{"compound": "V3Se4", "space_group": "C2/m", "method": "r2SCAN", "stiffness coefficient c44 [GPa]": 59.0, "stiffness coefficient c55 [GPa]": 56.3, "stiffness coefficient c66 [GPa]": 51.2, "stiffness coefficient c15 [GPa]": -7.3, "stiffness coefficient c25 [GPa]": 10.7, "stiffness coefficient c35 [GPa]": 16.7}
{"compound": "Pt4CuZn8", "space_group": "Pmm2", "method": "r2SCAN", "interband ε2 at 3 eV": 10, "interband ε2 at 5 eV": 7.7}
{"compound": "SrCaMg6", "space_group": "Amm2", "method": "r2SCAN", "reflectance (λ = 450 nm) [%]": 73, "reflectance (λ = 550 nm) [%]": 80, "reflectance (λ = 633 nm) [%]": 82, "reflectance (λ = 650 nm) [%]": 82}
{"compound": "Sr2Ni3IrSn4", "space_group": "P-4m2", "method": "r2SCAN", "density of states at the Fermi energy including spin-orbit interaction [per eV per atom]": 0.47}
{"compound": "Rb2TlAlSb2", "space_group": "Ibam", "method": "r²SCAN+rVV10", "modulus of the antimony nuclear quadrupole coupling e²Qq/h [MHz]": 107, "highest pure quadrupole resonance frequency of antimony [MHz]": 31.2}
{"compound": "Sr2IrAuC", "space_group": "P4/mmm", "method": "r2SCAN", "incompressibility [GPa]": 74}
{"compound": "Na3NdHo2Se6", "space_group": "C2/m", "method": "r²SCAN+rVV10 shifted to the HSE06 gap", "remark": "4f levels left out", "threshold energy for direct absorption of 1 per micrometer [eV]": 3.47, "calculated absorption onset energy minus bandgap [eV]": 0.88, "threshold energy for direct absorption of 10 per micrometer [eV]": 3.58, "direct-transition absorption coefficient α(589 nm) [per μm]": 0.00, "ideal solar cell efficiency η (thickness L = 0.5 μm, direct absorption) [%]": 1.2}
{"compound": "ScMoAl2", "space_group": "Immm", "method": "r2SCAN", "Sc 3d PDOS at EF (states/eV/Sc atom)": 0.29, "Mo 4d PDOS at EF (states/eV/Mo atom)": 0.57, "Al 3p PDOS at EF (states/eV/Al atom)": 0.11}
{"compound": "Mg2PdSn", "space_group": "P63/mmc", "method": "r2SCAN", "average Bader volume of Mg [Å^3]": 7.1, "average Bader volume of Pd [Å^3]": 34.5, "average Bader volume of Sn [Å^3]": 30.0}
{"compound": "SrY3In2", "space_group": "Pmc21", "method": "r2SCAN", "N(EF) [per eV per atom]": 0.52}
{"compound": "MnTa6C3S6", "space_group": "C2/m", "method": "r2SCAN", "S 3p-band center vs. EF (occupied states) [eV]": -4.34}
{"compound": "HgCd2Se3", "space_group": "Cc", "method": "GW (G0W0 from r²SCAN)", "calculated band-gap energy [eV]": 0.89}
{"compound": "Rb2AlBr5", "space_group": "I4mm", "method": "r²SCAN+rVV10 shifted to the HSE06 gap", "ordinary index no at 589 nm (E ⊥ c)": 1.75, "index of refraction for c-polarized light (589 nm)": 1.71}
{"compound": "La2SiCl2", "space_group": "R-3m", "method": "r²SCAN+rVV10 shifted to the HSE06 gap", "static refractive index n(0)": 3.42, "high-frequency dielectric constant": 11.7, "index of refraction at 589 nm": 2.50, "long-wavelength refractive-index anisotropy": 0.989, "refractive-index anisotropy at 589 nm": 1.202, "threshold energy for direct absorption of 1 per micrometer [eV]": 0.80}
{"compound": "Sr3B2S6", "space_group": "C2/c", "method": "r2SCAN", "mean atoms-in-molecules (AIM) charge on Sr [e]": 1.56, "mean atoms-in-molecules (AIM) charge on B [e]": 1.73, "mean atoms-in-molecules (AIM) charge on S [e]": -1.36}
{"compound": "Nd6PuO12", "space_group": "R-3", "method": "r2SCAN", "ΔEf [eV/atom]": -3.52}
{"compound": "PaTiO4Cl", "space_group": "C2/m", "method": "r2SCAN", "ΔEf [eV/atom]": -3.30}
{"compound": "Ni12ZnSn3", "space_group": "P4/mmm", "method": "r2SCAN", "net magnetization [μB/atom]": 0.14}
{"compound": "SrCu5Ge2", "space_group": "Immm", "method": "r2SCAN", "N(EF) [per eV per atom]": 0.36}
{"compound": "BaCaZn2Ge2", "space_group": "P-3m1", "method": "r2SCAN", "Ba 5d PDOS at EF (states/eV/Ba atom)": 0.47, "Ca 3d PDOS at EF (states/eV/Ca atom)": 0.082, "Zn 3d PDOS at EF (states/eV/Zn atom)": 0.004, "Ge 4s PDOS at EF (states/eV/Ge atom)": 0.003, "Ge 4p PDOS at EF (states/eV/Ge atom)": 0.11}
{"compound": "LiCdGaF6", "space_group": "P-31c", "method": "r2SCAN", "calculated Eg^dir [eV]": 5.44}
{"compound": "NaIn2I3", "space_group": "Immm", "method": "r²SCAN+rVV10", "me* along c [m0]": 0.33, "effective mass of electrons along the crystallographic b axis [m0]": 0.45, "electron mass parallel to the a-axis [m0]": 0.51}
{"compound": "Fr2NaPuI6", "space_group": "Fm-3m", "method": "r²SCAN+U", "abs(m_spin) on Pu (SOC) [μB]": 4.74, "net spin moment with SOC [μB per formula unit]": 4.86}
{"compound": "Mg2Ag5In2", "space_group": "Amm2", "method": "r2SCAN", "real part of the dielectric function at 633 nm": -18, "imaginary dielectric function ε2(633 nm)": 31}
{"compound": "C16H14N3O4Re", "space_group": "P21", "method": "r²SCAN+rVV10", "ΔEf [eV/atom]": -0.20}
{"compound": "La2RuIrGe4", "space_group": "Amm2", "method": "r2SCAN", "La 5d PDOS at EF (states/eV/La atom)": 0.61, "La 4f PDOS at EF (states/eV/La atom)": 0.083, "Ru 4d PDOS at EF (states/eV/Ru atom)": 0.93, "Ir 5d PDOS at EF (states/eV/Ir atom)": 0.47, "Ge 4s PDOS at EF (states/eV/Ge atom)": 0.029, "Ge 4p PDOS at EF (states/eV/Ge atom)": 0.32}
{"compound": "Ta6SnSb", "space_group": "Pm-3", "method": "r2SCAN", "real part of the dielectric function at 633 nm": 4.2, "imaginary dielectric function ε2(633 nm)": 27}
{"compound": "La2FeGa6", "space_group": "Fm-3m", "method": "r2SCAN", "ΔEf [eV/atom]": -0.56}
{"compound": "Lu2Au", "space_group": "Pnma", "method": "r2SCAN", "occupation n_5d per Lu atom": 2.2, "Lu 5d-band center vs. EF (occupied states) [eV]": -2.03, "occupation n_4f per Lu atom": 14, "Lu 4f-band center vs. EF (occupied states) [eV]": -5.18, "occupation n_5d per Au atom": 9.4, "Au 5d-band center vs. EF (occupied states) [eV]": -5.33}
{"compound": "SmTb(PO4)2", "space_group": "I-4m2", "method": "r²SCAN shifted to the HSE06 gap", "static refractive index n(0)": 1.74, "high-frequency dielectric constant": 3.02, "index of refraction at 589 nm": 1.75, "long-wavelength refractive-index anisotropy": 0.076, "refractive-index anisotropy at 589 nm": 0.079, "Vd": 71}
{"compound": "Sr2GaBr", "space_group": "P21/m", "method": "r²SCAN+rVV10", "real part of the dielectric function at 633 nm": 2.9, "imaginary dielectric function ε2(633 nm)": 12}
{"compound": "Ba2YbCmO6", "space_group": "Fm-3m", "method": "r2SCAN", "energy above the ground-state hull [meV/atom]": 2, "cohesive energy per atom [eV/atom]": 5.69, "ρ [g/cm³]": 8.18, "M_tot [μB per formula unit]": 4, "energy of formation including the spin-orbit interaction [eV/atom]": -3.049}